Simulation summary

Calculations on AgIrO4 in P-1, triclinic with r2SCAN meta-GGA yield a resistivity × MFP, worst axis of 153 ×10⁻¹⁶ Ω m².
With r2SCAN meta-GGA, we obtain for Ca2Zn6Si3 in P-62m, hexagonal a resistivity × MFP, worst axis of 54.1 ×10⁻¹⁶ Ω m².
Calculations on Ti4NbC4 in I4/m, tetragonal with r2SCAN meta-GGA yield a resistivity × MFP, worst axis of 18.5 ×10⁻¹⁶ Ω m².
With r2SCAN meta-GGA, we obtain for Ti2CrPtN in P4/mmm a resistivity × MFP, worst axis of 18.5 ×10⁻¹⁶ Ω m².
With r2SCAN meta-GGA, we obtain for V6AuSn in Amm2, orthorhombic a resistivity × MFP, worst axis of 36.2 ×10⁻¹⁶ Ω m².
Calculations on La3Ti2O7 in Fmmm, orthorhombic with r²SCAN+U yield a resistivity × MFP, worst axis of 396 ×10⁻¹⁶ Ω m².
With r2SCAN meta-GGA, we obtain for La2TiAu3Al4 in P-4m2, tetragonal a resistivity × MFP, worst axis of 54.8 ×10⁻¹⁶ Ω m².
With r2SCAN meta-GGA, we obtain for Sc3Au4 in I4/mmm a resistivity × MFP, worst axis of 31.8 ×10⁻¹⁶ Ω m².